DFT results

W2Ir3Ru3 (P-3m1) / MACE-MPA-0 (machine-learned potential) / formation energy: -0.24 eV per atom